Calculated properties

[r2SCAN] α-GaN, complex of a B-on-Ga substitution and a S-on-N substitution (BGa–SN), charge +1, Cs symmetry, local vibrational mode: the 3rd highest of 8 (remark: may lie within the host's longitudinal optical band): isotope shift of the harmonic wavenumber (¹⁰B in place of ¹¹B at the defect's B) = 10.7 cm-1
[r2SCAN] HfO2 [Pca21], interstitial H next to interstitial H, charge -2, C1 symmetry, local vibrational mode: the highest of 6: isotope shift of the harmonic wavenumber (D in place of H at both of the defect's H) = -486.9 cm-1, harmonic H/D wavenumber ratio (D in place of H at both of the defect's H) = 1.401